MnSe₂Zn [P4̄m2] by r2SCAN+rVV10 -> cell volume per atom 22.8 Å³/atom
CS₂ [R3̄c], at a pressure of 8 GPa by DFT (LDA) -> frequency of the lowest Γ-point optical mode (negative values denote imaginary frequencies) 36.50 cm⁻¹
ordered Ta₀.₅Nb₀.₅Al₂ [F4̄3m], lattice fixed to that of ZrNbAl₄ by DFT (PBEsol) -> electron-phonon coupling parameter 0.866, electron mean free path at 300 K 2.704 nm
ScSnTe₃ [P3̄1m] by r2SCAN+D3(BJ) -> frequency of the lowest Γ-point optical mode (negative values denote imaginary frequencies) 44.07 cm⁻¹
Mo₃Nb₂Ta [P4mm] by DFT (PBEsol) -> frequency of the lowest Γ-point optical mode (negative values denote imaginary frequencies) 78.81 cm⁻¹, ab-plane electron-phonon resistivity at 300 K 4.876 uOhm cm, e-ph resistivity at 300 K (I ∥ c) 7.274 uOhm cm, electron-phonon coupling parameter 0.270, electron mean free path at 300 K 15.10 nm
Au3Cu [I4/mmm] by PET-OMAD-S (machine-learned potential) -> frequency of the lowest Γ-point optical mode (negative values denote imaginary frequencies) 79.41 cm⁻¹
NaYIn2Cl6 [R3] by HSEsol -> calculated energy gap 4.54 eV
TaV4W [F-43m] by hybrid DFT (HSE06) -> frequency of the lowest Γ-point optical mode (negative values denote imaginary frequencies) 167.5 cm⁻¹
B4N2PAs [P3m1] by DFT (r2SCAN) -> length of lattice vector a 2.945 Å, cell parameter along the c axis 9.865 Å, crystal density 3.970 g cm⁻³, nearest-neighbor distance averaged over all atoms 1.712 Å, min. As–1NN distance 1.916 Å, maximum distance from As to its first-shell neighbors 2.062 Å
Cl₂I₄K₂Ti [C2/m], lattice fixed to that of K₂HfCl₂I₄ by GW (G0W0 from PBEsol) -> calculated minimum direct band gap 2.710 eV
CsRb3TlBr5 [P1] by DFT (PBEsol) -> Voigt–Reuss–Hill shear modulus 6.41 GPa, isotropic Young's modulus in the Voigt–Reuss–Hill (VRH) scheme 16.66 GPa, maximum zone-centre vibrational frequency of the computational cell 105.2 cm⁻¹, formation energy referenced to the I4 phases of Cs₄TlBr₅ and Rb₄TlBr₅ 3.429 meV/atom, νH 0.300, longitudinal acoustic velocity (polycrystalline average) 2.342 km s⁻¹
ordered In₀.₅Al₀.₅Se [I4/mcm] by PET-OMAD-S (machine-learned potential) -> Voigt–Reuss–Hill shear modulus 22.83 GPa, isotropic Young's modulus in the Voigt–Reuss–Hill (VRH) scheme 54.85 GPa, elastic stiffness coefficient c11 57.53 GPa, elastic stiffness coefficient c12 18.65 GPa, elastic stiffness coefficient c13 9.14 GPa, elastic stiffness coefficient c33 88.78 GPa
F₆MnTi [Fm3̄m], -1% strain applied along the [111] axis by DFT (r2SCAN) (remark: without LO-TO splitting) -> highest-frequency Γ mode without LO–TO splitting 641 cm⁻¹
MgPd₃Pt₂ [P3̄m1], lattice fixed to that of MgPd₃Ag₂ by PET-OMat-S (machine-learned potential) (remark: without LO-TO splitting) -> highest-frequency Γ mode without LO–TO splitting 233 cm⁻¹
K2NaSbO4 [I-4] by r2SCAN+D3(BJ) -> cell volume per atom 17.6 Å³/atom
Sr4MgTe5 [I4/mmm] by DFT (PBEsol) (remark: without LO-TO splitting) -> highest-frequency Γ mode without LO–TO splitting 191 cm⁻¹
N₃ScW [Pm] by LAK (remark: doubtful: it includes the strain energy of another functional's geometry) -> E_f -1.15 eV per atom
AlCa₂Zn₃ [Cm] by hybrid DFT (HSE06) -> calculated energy gap 0.00 eV
Al₂Ga₃N₂Sb₃ [R3m] by SevenNet-l3i5 (machine-learned potential) -> elastic stiffness coefficient c11 46.79 GPa, elastic stiffness coefficient c12 51.00 GPa, elastic stiffness coefficient c13 42.67 GPa, elastic stiffness coefficient c33 87.53 GPa, elastic stiffness coefficient c44 10.63 GPa
GaHf₂N [R3m], at a pressure of 2.5 GPa by hybrid DFT (HSE06) -> cell volume per atom 15.3 Å³/atom
PZn [P1̄] by hybrid DFT (HSE06) (remark: doubtful: it includes the strain energy of another functional's geometry) -> E_f -0.19 eV per atom
BiGaO₄ [Cmmm] by DFT (PBEsol) -> calculated energy gap 0.00 eV
ordered Sn₀.₁₂₅Ge₀.₂₅Si₀.₆₂₅ [R3m] by optPBE-vdW -> cell volume per atom 23.2 Å³/atom
CaZnAl [F-43m] by hybrid DFT (HSE06) (remark: without LO-TO splitting) -> highest-frequency Γ mode without LO–TO splitting 215 cm⁻¹